DFT results

We ran RPBE ΔSCF on r2SCAN+rVV10 geometries on a surface Rh atom (bonded to H and 9 Rh, and to S of the adsorbate; 0.1 Å above the adsorbate-free surface's top heavy atom) beside reacted MeSH (split into CH3S (on Rh) and H (on Rh)) on bare Rh(111) (coverage 1.01 per nm²) (remark: its lab check passed, but had no case like this; other products may be lower) and found that its Rh 3d5/2 BE (vs. E_F, one-point calibration to experiment) is 307.09 eV and its Rh 3d5/2 core-level shift with respect to the substrate line is -0.13 eV.